Calculated properties

GeO<sub>8</sub>SiZr<sub>2</sub> (Cmm2), V<sub>Zr</sub><sup>×</sup> (site 2 of 2), 24-atom supercell, referenced to the pure elements
functional: PBE+rVV10L
remark: doubtful: it includes the strain energy of another functional's geometry
E<sub>form</sub>: 14.97 eV

Ge<sub>7</sub>Si<sub>8</sub>Sn (Cm), V<sub>Si</sub><sup>×</sup> (site 2 of 8), 48-atom supercell, referenced to the pure elements
functional: PET-OMat-S (machine-learned potential)
E<sub>form</sub>: 0.57 eV

GeN<sub>8</sub>Si<sub>5</sub> (Pm), V<sub>N</sub><sup>×</sup> (site 7 of 8), 42-atom supercell, referenced to the pure elements
functional: r2SCAN+rVV10
remark: doubtful: it includes the strain energy of another functional's geometry
E<sub>form</sub>: 6.18 eV

CoNiSi<sub>4</sub> (R-3m), Ni<sub>Si</sub><sup>×</sup> (10-fold site), 24-atom supercell, referenced to the pure elements
functional: DFT-PBEsol
E<sub>form</sub>: 1.15 eV